Calculated properties

compound & space group & system & functional & remark & E_surf [J/m²] & observed \\
\hline
Ru2GeSi & No. 31 & (100) face, 8.9 Å film & GGA-PBEsol & - & 2.16 & - \\
In2CO & No. 156 & (11-20) face, 5.6 Å film & SevenNet-l3i5 (machine-learned potential) & - & 0.99 & - \\
beta-tin & - & (110) face, 4.1 Å film & GGA-PBEsol & - & 0.56 & Sn (I41/amd): mean surface energy = 0.68 J/m² (at the melting point) \\
Li3Cl2I & No. 139 & (100) face, 7.8 Å film & LAK & doubtful: it includes the strain energy of another functional's geometry & 0.17 & - \\
TaNbAl6 & No. 12 & (010) face, 7.7 Å film & GGA-PBE & doubtful: it includes the strain energy of another functional's geometry & 2.09 & - \\
SC16 GaAs & Pa-3 & (001) surface, 10.6 Å film & PET-OMAD-S (machine-learned potential) & - & 0.50 & GaAs (F-43m): surface energy = 0.76 J/m² ((110) face, fracture surface energy) \\
rutile molybdenum dioxide & - & (100) face, 9.3 Å film & SevenNet-0 (machine-learned potential) & - & 1.20 & - \\
Nb3Mo4 & No. 12 & (110) face, 9.2 Å film & GGA-PBE & - & 3.00 & - \\
gamma-titanium aluminide & No. 123 & (110) face, 10.0 Å film & GGA-PBE & - & 1.62 & - \\
Cu3Au-type Cu3Pt & - & (111) face, 4.2 Å film & WC & doubtful: it includes the strain energy of another functional's geometry & 1.74 & - \\
CsNiCl3-type cesium cadmium bromide & - & (10-10) face, 6.6 Å film & PET-OMat-S (machine-learned potential) & - & 0.05 & - \\
vanadium disilicide & No. 70 & (001) face, 10.4 Å film & LDA & - & 2.38 & - \\